Computed values

Q: What does RPBE on r²SCAN geometries give for one impact of a neutral 25 eV H atom on a-SiO₂ bearing 4.1 Si–CH₃ groups per nm² (incident along the normal, on a line that passes 0.98 Å from H 1.2 Å above the top and 1.54 Å from H 1.4 Å above the top, slab at 0 K, at the moment of the greatest force on the projectile) (remark: not checked against measurements; one trajectory, not a mean; a learned potential made the glass)?
A: The P.E. w.r.t. the resting slab and a non-interacting projectile is 10.80 eV.

Q: What does r²SCAN ΔSCF on HSE06 geometries give for a Si atom (bonded to 4 O at 1.59 to 1.64 Å; 4.0 Å from the defect's centre; 2.2 Å into the amorphous SiO2 from the interface) at an O dangling bond (backed by one Si) (charge 0; spin moment 1 μB; 4.2 Å into the amorphous SiO2 from the interface) in a stack of Si(111) with an overlayer of SiO₂ (remark: atoms' shifts narrowly missed their lab check; one small model of the interface; the mean of any spin-split line; atoms move off their sites; the defect has rebonded away from its first site; the frozen core made Si's shifts 12% too large in test molecules)?
A: The Si 2p binding energy shift with respect to the same atom without the defect is 0.24 eV.

Task: estimate the r²SCAN+rVV10//rev-vdW-DF2 result for the reaction Ru(C6H6)(tmm)* → Ru(C6H6)* + tmm* on Ru(0001) precovered with 7.5 NH per nm² (1.59 nm² cell, tmm: trimethylenemethane) (remark: the same calculation in rev-vdW-DF2 missed its lab check on clean surfaces' barriers; the layer has a lower arrangement that the search missed; the barrier may be too high, as the path starts above the reactants' lowest state).
Answer: forward barrier Ea,fwd, referenced to the adsorbed reactant 2.15 eV and ETS relative to the gas-phase reactant 0.82 eV

Task: estimate the DFT-LDA result for polar o-ZrO₂ co-doped with cation-site Al (3.12%) and anion-site Cl (1.56%) (zero stress, one Zr₃₁AlO₆₃Cl SQS supercell, coherent switching, oxygen moving across the cation planes, Pbcm pathway) (remark: not checked against measurements).
Answer: energy barrier for polarization reversal 123.2 meV per formula unit, energy of the polarization-reversed state with respect to the starting state, for a fixed dopant arrangement 0.2 meV per formula unit and spontaneous polarization Ps (half the switched charge along c) 68.6 μC/cm²

Task: estimate the RPBE//rev-vdW-DF2 result for HCO adsorbed on Ir(211) precovered with 9.1 CO per nm² (1.09 nm² cell) (remark: the same calculation in rev-vdW-DF2 missed its lab check on clean surfaces).
Answer: formation energy E_f with respect to gaseous CH₄, H₂O and H₂ 2.54 eV and change in adsorption energy relative to the clean surface (positive = weaker binding) 1.36 eV

Task: estimate the r2SCAN meta-GGA result for an O atom (bonded to 3 Ga; 2.60 Å from the defect) at an O vacancy holding one H (charge -1; as H on metal; the missing O was bonded to 3 Ga; nearest metals Ga at 1.4 Å, Ga at 1.9 Å, Ga at 2.0 Å, Ga at 3.2 Å and Ga at 3.5 Å) in amorphous oxide of In and Ga in the atomic ratio 1:5 (remark: such values missed their lab check; a learned potential made the glass; metals trap two of the electrons, and in HSE06 such forms are almost never as stable as charge +1).
Answer: ¹⁷O QCC (C_Q) 4.04 MHz and electric field gradient asymmetry parameter 0.53

Q: What does DFT-LDA give for wurtzite GaN with Fe on 4.17% of the cation sites (stress-free, one quasi-random Ga46Fe2N48 cell) (remark: not checked against measurements)?
A: The unit-cell parameter a is 3.153 Å and the c-axis lattice constant is 5.141 Å.

Task: estimate the TASK on r²SCAN+rVV10 geometries result for a short-circuited TiC(001)/PbZr₀.₅Ti₀.₅O₃(001)/TiC(001) heterostructure with PbZr₀.₅Ti₀.₅O₃ in the tetragonal P4mm phase (17 cation planes thick, ending in PbO, ordered alloy, rock-salt TiC strained to fit the film, abrupt single-domain model) (remark: not checked against measurements; the electrode is strained by up to 7.7%; a band edge is near the Fermi level in r2SCAN+rVV10, so carriers may spill into the film).
Answer: out-of-plane electric field E_film (negative if opposed to the polarization P) -5.1 MV/cm

Q: What does RPBE//r²SCAN+rVV10 give for the reaction Ga(NH2)* + F* + NH3(g) → Ga(NH2)2* + HF(g) at a top Ga atom (originally bonded to 3 F and 2 O) on (010) surface of fluorinated β-Ga₂O₃, 11.6 F atoms/nm² (1.37 nm^2 surface supercell) (remark: not checked against measurements; the surface is metastable, as it has a lower form)?
A: The energy change on ligand uptake is 0.02 eV.

Q: What does HSE06 ΔSCF on r²SCAN+rVV10 geometries give for a Si atom (in Cl3Si; bonded to 3 Cl, and to Si of the surface) of reacted SiCl4 (split into Cl3Si (on Si) and Cl (on Si)) on bare Si(111), with adatoms and rest atoms (2×2) (coverage 0.65 per nm²) (remark: not checked against measurements; the real surface's full reconstruction is left out; other products may be lower)?
A: The Si 2p3/2 XPS peak shift in binding energy, referenced to Si with 4 bonded Cl neighbours in SiCl₄ vapour is -2.94 eV.

Q: What does HSE06 ΔSCF give for an O atom (bonded to 3 Hf at 2.01 to 2.14 Å; 2.9 Å from the defect's centre; 2.4 Å into the amorphous HfO2 from the interface) at an O vacancy with added 2 H (charge 0; 0.6 Å into the amorphous HfO2 from the interface) in a stack of non-crystalline HfO₂ layer over a non-crystalline SiO₂ underlayer (remark: atoms' shifts narrowly missed their lab check; one small model of the interface; includes a wider rearrangement of the stack)?
A: The O 1s binding energy shift with respect to the same atom without the defect is -0.16 eV.

Q: What does rev-vdW-DF2 give for an ordered monolayer of the phosphonic acid C11H25O3P (R-PO(OH)2 → RPO3H* + H*, R = undecyl, H* on a surface anion) on clean rutile SnO₂(110) (coverage 4.66 molecules nm⁻², 2 per surface cell) (remark: this kind of calculation missed its lab check; sensitive to the slab's thickness; such changes were mostly too negative; not every molecule is bonded to the surface; a proton has passed between the heads, so the equation gives their average form)?
A: The work function shift relative to the uncoated surface, from the vacuum potential step in the absence of band bending is -1.46 eV.

Q: What does binary-encounter-Bethe (BEB) theory on G0W0 levels//ωB97X-D3(BJ) give for gaseous InMe2(OSiH3) (name: dimethyl(siloxo)indium) (remark: this method missed its lab check)?
A: The maximum total electron-impact ionization cross section is 16.9 Å².

Task: estimate the PBEsol ΔSCF on r²SCAN+rVV10 geometries result for a C atom (in C5H12AlO; bonded to 3 H and C, and to Ta of the surface) of reacted AlMe2(OiPr) (split into C5H12AlO (on Ta) and H (on Ta)) on clean Ta(110) (surface coverage 0.81 nm⁻²) (remark: its lab check passed, but had no case like this; other products may be lower).
Answer: C 1s binding energy (referenced to the Fermi level, calibrated to one measured line) 284.69 eV

Q: What does r²SCAN+rVV10 give for the reaction SiH2Cl2(g) → SiH2Cl* + Cl* (dissociative adsorption; SiH2Cl goes to the Ga atom and Cl to the N atom) at two top atoms that face each other across a trough (bare Ga and bare N) on clean GaN(10-10) (1.32 nm² cell)?
A: The product-state bond length of the newly formed Si–Ga bond is 2.43 Å and the product-state bond length of the newly formed Cl–N bond is 1.80 Å.

Q: What does HSE06 hybrid DFT give for La_Al–Ga_Al in alpha-alumina (R3̄c) (charge +2, spin 1, about C1 symmetry, nucleus: Al with 6 O at 1.78 to 2.24 Å, 6.63 Å from the atom with the most spin)?
A: The quadrupole coupling constant CQ(²⁷Al) is -7.65 MHz, the asymmetry parameter η is 0.84, the net unpaired spin inside the atomic Voronoi polyhedron is -0.006 electrons, the Ns↑ − Ns↓ in the atom's PAW sphere is -0.002 electrons, the l = 1 component of the spin population in the atom's PAW sphere is -0.004 electrons and the d-orbital spin population in the atom's PAW sphere is -0.001 electrons.

Task: estimate the r²SCAN+rVV10 result for polar orthorhombic ZrO₂ (space group 29) with cation-site La at 6.25% and compensating O vacancies on 1.56% of the O sublattice (epitaxial constraint: polar phase (001), biaxial strain 0%, orientation of lowest energy for this phase, 1 SQS, Zr₃₀La₂O₆₃) (remark: not checked against measurements).
Answer: shortest edge length of the pseudo-cubic unit cell 5.087 Å, median of the three pseudocubic lattice parameters 5.129 Å and largest pseudocubic lattice parameter 5.300 Å

Q: What does r²SCAN-D4/SMD//B3LYP-D4 with 12 explicit outer waters give for the complexation reaction [Au(NO₃)(H₂O)] + NO₃⁻ → [Au(NO₃)₂]⁻ + H₂O in water (ligand, in any protonation state: nitrate) (remark: the same calculation in ωB97M-V/SMD missed its lab check; the method's mean absolute error on like measurements is 2.9 log units)?
A: The common logarithm of the equilibrium binding constant at 25 °C is -3.3.

Task: estimate the rev-vdW-DF2 on r²SCAN+rVV10 geometries result for one He atom in Ta₃N₅ glass (at one cell's bottleneck, in a ring of 4 Ta and 4 N atoms, centred 1.84 Å from the nearest atom of the undisturbed glass, closest contact He to N 2.04 Å) (remark: not checked against measurements; a learned potential made the glass; bonds of the glass change).
Answer: permeation energy barrier ΔE_perm (top of the easiest pathway through the glass, with the free gas as zero) 1.86 eV and ETS − E_min for diffusion (TS: highest point of the easiest path through the glass, min: lowest-energy site) 1.57 eV

Task: estimate the HSE06 on r²SCAN geometries result for an In atom (bonded to 6 O; 3.58 Å from the defect) at interstitial H (charge +1; as a hydroxyl; nearest metals Ga at 2.3 Å, Ga at 2.6 Å, In at 2.8 Å, Zn at 2.9 Å and In at 3.0 Å) in amorphous InGaZnO₄ cooled from the melt at 3 K/ps (remark: such values missed their lab check, which had only other elements; a learned potential made the glass; includes a lasting rearrangement of the glass).
Answer: C_Q(¹¹⁵In) 136 MHz

Q: What does r²SCAN on HSE06 geometries give for Ti_Al–O_N in wurtzite aluminum nitride (charge +1, spin 1/2, about Cs symmetry, nucleus: Al with 4 N at 1.87 to 1.91 Å, 2.98 Å from the atom with the most spin, mean of 2 alike) (remark: the isotropic part lacks core polarization)?
A: The ²⁷Al isotropic hyperfine coupling constant is 3.70 MHz and the b(²⁷Al) = (A∥ − A_iso)/2 is 0.67 MHz.

Q: What does PBEsol on HSE06 geometries give for interstitial Ir in 4H-SiC (P63mc) (4H polytype, charge 0, spin 1/2, about C1 symmetry)?
A: The net unpaired spin on all carbon atoms combined is 0.55 electrons, the net unpaired spin on all iridium atoms combined is 0.22 electrons and the net unpaired spin on all silicon atoms combined is 0.24 electrons.

Q: What does HSE06 on r²SCAN geometries give for a Zn atom (bonded to 4 O at 1.85 to 1.99 Å) in amorphous oxide of In and Zn in the atomic ratio 1:1 (melt-quench model no. 5, without defects) (remark: such values missed their lab check; a learned potential made the glass)?
A: The ⁶⁷Zn quadrupolar coupling constant C_Q is -23.9 MHz.

Q: What does DD-PBE0 on HSE06 geometries give for Si_C–S_C in diamond (carbon) (charge -1, spin 1/2, about Cs symmetry, nucleus: S with 3 C at 1.72 to 1.97 Å and 1 Si at 1.93 Å, part of the defect, 1.97 Å from the atom with the most spin)?
A: The e²Qq/h of ³³S is -20.1 MHz and the net unpaired spin inside the atomic Voronoi polyhedron is 0.242 electrons.

Task: estimate the result of a mean-field microkinetic model on rev-vdW-DF2 (worse than guessing on published processes) for thermal ALD of CuAl2 on Al-terminated θ-CuAl2(001) from Cu(hfac)(vtms), then AlH3(N(CH3)3) (doses: 10 Pa for 2 s then 100 Pa for 10 s, with 5 s purges, hfac: hexafluoroacetylacetonate, vtms: vinyltrimethylsilane, SiC5H12) (remark: this model missed its lab check; the model has no sink for the precursor's carbon, so any that stays limits growth; some by-products' volatility is assumed; saturation is unsure, as dense layers rebuild the surface; the cycles deposit an excess of the co-reactant's metal, with solid Al2O3 favoured; the co-reactant alone keeps depositing its own metal).
Answer: net growth per cycle of copper at a deposition temperature of 200 °C 0.13 atoms/nm² and net growth per cycle of copper at a deposition temperature of 400 °C 0.00 atoms/nm²

Task: estimate the PBEsol on rescaled r²SCAN geometries result for an isolated [110] nanowire with a diameter of 0.47 nm, made of purple plague (AuAl₂) (Fm3̄m) (4 atoms per unit cell, composition Al₃Au) (remark: not checked against measurements; partly reconstructed from the ideal cut).
Answer: energy per atom relative to the bulk crystal at 0 K (excess atoms referenced to Al metal) 1.326 eV atom⁻¹ and surface energy per nominal area at 0 K (excess atoms referenced to Al metal) 1.37 J m⁻²

Q: What does r²SCAN+rVV10//rev-vdW-DF2 give for Al(C₂H₅)₂Cl adsorbed on the Al/Ru-terminated RuAl(110) surface (remark: the same calculation in rev-vdW-DF2 missed its lab check on binding energies; some starts fell apart, so it may be short-lived; the slab's lower magnetic state isn't used)?
A: The ΔG_ads (harmonic approximation, 200 °C, 10 Pa) is -1.28 eV, the ΔG_ads (harmonic approximation, 300 °C, 10 Pa) is -0.98 eV and the ΔG_ads (harmonic approximation, 400 °C, 10 Pa) is -0.68 eV.

Task: estimate the HSE06 ΔSCF on r²SCAN+rVV10 geometries result for a surface Cu atom (bonded to O, and to S of the adsorbate; 0.6 Å below the adsorbate-free surface's top heavy atom) beside intact adsorbed EtSH on clean Cu₂O(111) (surface coverage 0.81 nm⁻²) (remark: its lab check passed, but had no case like this; another termination may be more stable; the surface is metastable, as it has a lower form; its calibration, in a metal, may not carry over; less sure for a transition metal in a compound).
Answer: binding energy Eb of the copper 2p3/2 level with respect to the vacuum level of the surface without adsorbates (calibrated to one measured line) 938.28 eV

Task: estimate the transition-state theory on RPBE//r²SCAN+rVV10 result for the etch step (*Ge)2GeF2 + HCl(g) → (*Ge)GeClF2 + *GeH (HCl breaking the Ge-Ge back bond; once the site has reacted with 1 F2) on F-terminated Ge(111) with one F per top-layer Ge atom (1.25 nm^2 surface supercell) (remark: r2SCAN+rVV10 missed its lab check on barriers; an adsorbed atom starts beneath the surface; other bonds change too).
Answer: log10 of the rate of passing over the activation barrier in s⁻¹ per available site, gas reactant at 1 Torr, 25 °C -14.3, log10 of the rate of passing over the activation barrier in s⁻¹ per available site, gas reactant at 1 Torr, 250 °C -6.6 and log10 of the rate of passing over the activation barrier in s⁻¹ per available site, gas reactant at 1 Torr, 600 °C -2.4

Q: What does PW6B95-D3(BJ)//ωB97X-D3(BJ) give for the gas-phase ligand exchange ZrCl4 + In(CH3)3 → Zr(CH3)Cl3 + In(CH3)2Cl (remark: not checked against measurements)?
A: The reaction enthalpy ΔHr (298 K) is 22.1 kJ/mol.

Q: What does DFT (PBEsol) give for interstitial B at the Si-terminated NiSi₂(111)/Ta-terminated WC-type TaN(0001) coincidence interface (area per solute 0.88 nm², supercell with 7:12 surface cells, rotation angle 10.9°, in-plane strains in TaN of -1% and -1%) (remark: the same calculation in r2SCAN missed its lab check; an idealized interface, with no sites tried inside the TaN; the fracture surfaces are metastable; the conductor would break within itself first; a host atom has crossed to the other face)?
A: The Rice-Wang strengthening energy per solute atom (positive = strengthening, negative = embrittling), solute remaining on the NiSi₂ surface is 0.30 eV.

Task: estimate the r2SCAN meta-GGA result for an O atom (bonded to 4 In at 2.15 to 2.23 Å) in amorphous oxide of In and Zn in the atomic ratio 5:1 (melt-quench model no. 3, without defects) (remark: such values missed their lab check; a learned potential made the glass).
Answer: ¹⁷O QCC (C_Q) -2.76 MHz and electric field gradient asymmetry parameter 0.27